DD-RSH-CAM predicts that the point defect Li_i in α-quartz silicon dioxide (P3221) has a nearest-neighbour Li–O distance, charge state +1 of 1.94 angstrom and a nearest-neighbour Li–O distance, charge state 0 of 1.80 angstrom.
RPBE on r2SCAN+rVV10 geometries predicts that Hf adatom on free-standing graphene with a divacancy having 4 edge C atoms substituted by O (remark: not checked against measurements; leaving the opening costs more) has a permeation barrier across the sheet, referenced to the landing site of 1.20 eV.
DFT-PBEsol predicts that O diffusion along the coincidence interface of Mo(110) with Ti-terminated TiN(111) (coincidence-site match of 14:13 surface cells, θ = 0.8°, TiN strain 0.2%, -2.7%) (remark: the same calculation in r2SCAN missed its lab check; an idealized interface; the saddle lies below the minimum in this method, so it's no true barrier) has a minimum activation energy over directions, referenced to bulk diffusion of 1.76 eV and a lowest grain-boundary diffusion activation energy relative to bulk, including the segregation energy of -1.44 eV.
binary-encounter-Bethe (BEB) theory on Hartree-Fock orbitals with an ωB97M-V threshold predicts that gaseous MnO3Cl (name: chlorotrioxomanganese) (remark: not checked against measurements; its ionization threshold is unsure; Hartree-Fock's electronic state may differ from DFT's) has a maximum total ionisation cross section by electron impact of 8.95 Å² and an electron impact energy at maximum σ_ion of 97 eV.
RPBE-D3//r2SCAN+rVV10 gives iPrOH adsorbed on diamond(100)-(2×1), with one H on each dimer atom (intact molecule, surface coverage 0.99 nm^-2) (remark: not checked against measurements) an electronic adsorption energy ΔE_ads, exothermic negative of -0.31 eV.
r2SCAN ΔSCF on r2SCAN+rVV10 geometries gives a surface Mo atom (bonded to 10 Mo, and to Cl and Ta of the adsorbate; 0.1 Å above the adsorbate-free surface's top heavy atom; one of 4 alike) beside reacted TaCl5 (split into Cl3Ta (on Mo) and 2 × Cl (on Mo)) on pristine Mo(110) (θ = 0.89 nm⁻²) (remark: its lab check passed, but had no case like this; other products may be lower) a Mo 3d5/2 core-level binding energy relative to EF (calibrated against one experimental peak) of 227.77 eV, a Mo 3d5/2 core-level shift with respect to the substrate line of -0.12 eV, an initial-state component of the Mo 3d5/2 binding energy shift with respect to the substrate line of -0.08 eV and a ΔBE_final(Mo 3d5/2) vs. substrate peak of -0.04 eV.
PBEsol on r2SCAN+rVV10 geometries gives a shorted Hf0.5Zr0.5O2-based FeCAP (Pca21 phase, (111) orientation) with Pt(111) electrodes (6 cation planes thick, ordered alloy, fcc Pt strained to fit the film, abrupt single-domain model, polarization counted from cubic fluorite, polarized from bottom to top, with one O vacancy just under cation plane 2 from the bottom (by its place in the cubic fluorite), on a site that is threefold in the bulk, one per 45 Å², neutral cell) (remark: not checked against measurements; an electrode reconstructed; the defect is spread over several sites) a vacancy formation energy E_f (O2 reference at 0 K, no correction) of 3.56 eV.
rev-vdW-DF2 predicts that Rh(hfac)(CO) adsorbed on Rh(111) (hfac: hexafluoroacetylacetonate) has a sum of net atomic Bader charges over the adsorbate of -0.68 e, a work-function difference between the surface with and without the adsorbate, one adsorbate per 1.57 nm² of 0.32 eV and a top harmonic vibrational frequency of the adsorbed species of 3037 cm-1.
LAK on r2SCAN geometries gives an In atom (bonded to 5 O; to 6 O without the defect; 1.93 Å from the defect) at an O vacancy (charge 0; the missing O was bonded to 1 In, 1 Ga and 1 Zn; nearest metals Zn at 1.6 Å, Ga at 1.9 Å, In at 1.9 Å, Ga at 2.6 Å and Ga at 3.0 Å) in amorphous InGaZnO4 (remark: such values missed their lab check, which had only other elements; a learned potential made the glass) a ¹¹⁵In nuclear quadrupole coupling constant (C_Q) of 253 MHz.
HSE06 ΔSCF predicts that a Si atom (bonded to 1 H at 1.73 Å and 4 Si at 2.33 to 2.52 Å; bonded to the added H; 7.4 Å into the Si from the Si/SiO2 interface at the channel's upper face) at interstitial H (charge -1; 7.4 Å into the Si from the Si/SiO2 interface at the channel's lower face) in a stack of HfO2/SiO2 on Si(001) (remark: atoms' shifts narrowly missed their lab check; one small model of the interface; the frozen core made Si's shifts 12% too large in test molecules) has a Si 2p chemical shift relative to the same atom in the absence of the defect of -0.45 eV.
HISS gives interstitial H near the SiO2/Si(110) interface (bonded to 2 Si (charge +1) or 1 Si (charge -1), 2.2 Å into Si from interface 1) (remark: one site in one model; the same calculation in HSE06 missed its lab check) a thermodynamic charge-state transition energy (+1/-1) from the top of the silicon valence band of 1.21 eV.
RPBE ΔSCF on r2SCAN+rVV10 geometries gives a Si atom (in C3H7Cl2Si; bonded to C and 2 Cl, and to Ti of the surface) of reacted Si(nPr)Cl3 (split into C3H7Cl2Si (on Ti) and Cl (on Ti)) on bare TiN(100) (coverage 0.86 per nm²) (remark: not checked against measurements; other products may be lower) a core-level Si 2p3/2 binding-energy shift (relative to Si bonded to C and 3 Cl in gaseous Si(nPr)Cl3, after adding the adsorbate-free surface's work function) of -4.99 eV.
RPBE//rev-vdW-DF2 gives the reaction Si3H8* → SiH3SiH2* + SiH3* on Si-terminated C54-TiSi2(111) precovered with 8.8 Si per nm² (1.36 nm² cell) a transition-state energy relative to the separately adsorbed products of 1.92 eV and a transition-state energy referenced to the vapor-phase reactant of 1.39 eV.
r2SCAN with HSE06 band edges + a hydrogenic model with r2SCAN's band mass predicts that Ga on Si's site in GeSi3 (P-4m2) (an ordered alloy, on the 2g site with 2 Si + 2 Ge neighbours at a mean 2.38 Å) (remark: this method missed its lab check) has an acceptor ionization energy (0/−) of 0.03 eV and a transition level ε(0/−) measured down from the CBM of 0.90 eV.
r2SCAN ΔSCF on HSE06 geometries predicts that a Si atom (bonded to 2 O at 1.65 Å, 1 Si at 2.30 Å and 1 Ge at 2.39 Å; 0.6 Å into the amorphous SiO2 from the interface) in a stack of SiO2/strained-Si0.75Ge0.25(001) (in-plane lattice constant of Si) (remark: atoms' shifts narrowly missed their lab check; one small model of the interface; the alloy is an ordered stand-in; the frozen core made Si's shifts 12% too large in test molecules; includes this model's interface dipole) has a silicon 2p binding energy minus its average over the interior of the Si0.75Ge0.25 of 1.84 eV.
HSE06 (relaxed in HSE06) gives N on O's site in amorphous In-Ga-Zn oxide (In:Ga:Zn = 10:1:1) (at an O site originally bonded to In at 2.15 Å, In at 2.15 Å, In at 2.21 Å, In at 2.21 Å) (remark: a learned potential made the glass; not checked against measurements, and a related check on crystals missed; one site in one model) an effective electron–electron correlation energy U of -0.11 eV.